DFT results

Task: estimate the r2SCAN+rVV10 result for potassium gadolinium telluride (KGdTe2) (R-3m, No. 166).
Answer: band center ε_5s − E_VBM of occupied Te states -10.03 eV, 5p-projected electron count per Te site in the occupied bands 4.8 and band center ε_5p − E_VBM of occupied Te states -1.60 eV

Q: What does r2SCAN+rVV10 give for Tl2Ag2TiSe4 (C222)?
A: The band center ε_3d − E_VBM of occupied Ti states is -2.23 eV, the 4p-projected electron count per Se site in the occupied bands is 4.6 and the band center ε_4p − E_VBM of occupied Se states is -2.53 eV.